Simulation summary

With the study of adsorption in HSE06+D4 (starting from r²SCAN's structures), we obtain for the (10-17) facet of C3 Nb2 Ti2 (space group R-3m) an adsorption energy of Cl by HSE06+D4 of -3.14 eV. Calculations on the (0 1 0) facet of O4 Sr2 Th1 (space group Pbam) with the study of adsorption in HSE06+D4 (starting from r²SCAN's structures) yield an adsorption energy of Cl by HSE06+D4 of 0.14 eV. Calculations on the (11-21) facet of Ga1 Mg1 Y1 (space group P-62m) with the study of adsorption in HSE06+D4 (starting from r²SCAN's structures) yield an adsorption energy of Cl by HSE06+D4 of -3.08 eV. With the study of adsorption in HSE06+D4 (starting from r²SCAN's structures), we obtain for the (10-10) surface of Ti3NbGe2C2 (space group P3m1) (remark: on one of two sides that nearly tie) an adsorption energy of Cl by HSE06+D4 of -1.88 eV.